Simulation summary

With RPBE//r2SCAN+rVV10, we obtain for the reaction O-H* + SiI4 → O-SiI3* + HI (first ligand exchange) on OH-terminated α-cristobalite SiO$_2$(101) with 4.9 OH nm⁻² as single silanols (1.63 nm² surface cell) (remark: r2SCAN+rVV10 missed its lab check on barriers) a reaction barrier with respect to the adsorbed initial state of 1.23 eV, a transition-state energy relative to the separated reactants of 1.55 eV, a transition-state energy relative to the adsorbed products of 1.50 eV and an overall kinetic barrier (largest E$_{later}$ − E$_{earlier}$ over all pairs of states, counting desorption) of 1.55 eV.
With HSE06-D3(BJ)//r2SCAN+rVV10 with a CCSD(T) cluster correction, we obtain for the reaction SiH3(g) + H* → SiH4(g) (abstraction by a radical) at a surface Si atom that is rebonded to a step on H-terminated Si(001)-(2×1) with rebonded SB steps (surface cell area 4.73 nm²) (remark: r2SCAN+rVV10 missed its lab check on barriers; a barrierless path may exist; the surface has already gained unpaired spins) an energy barrier measured from the adsorbed state of 0.56 eV.
Calculations on the reaction GeH3SiH3(g) → GeH2SiH3* + H* (dissociative adsorption) at neighbouring atoms of two dimers in one row (bare Ge and bare Ge) on clean Ge(001) 2×1 (surface cell area 2.56 nm²) with r2SCAN+rVV10 (remark: this method missed its lab check on barriers) yield an energy barrier measured from the adsorbed state of 0.52 eV, a transition-state energy relative to the separated reactants of -0.09 eV, a reverse barrier height E$_b$,rev of 1.54 eV and an overall kinetic barrier (largest cumulative energy climb between any state and a later one) of 0.52 eV.